Simulation summary

- Ga₆Te₄SeS [Cm], 2D form, 1-layer slab: N12 (remark: doubtful) ionization potential 5.1 eV
- Sc₃C₂ [P3̄m1], S replacing C, 1 out of 14: PET-OMat-S (machine-learned potential) substitutional energy -2.9 eV